Simulation summary

Within DFT-r2SCAN, Si: silicon with 3 O added, structure 44a588 is found to have a relative energy (starting structure = 0) of -0.73 eV.